Simulation summary

Formula; Space group; Functional; Theoretical E_g [eV]
CuSi; Immm, no. 71; DFT-HSE06; 0.00
ordered In0.4Al0.6N; I-4m2, no. 119; TM; 1.10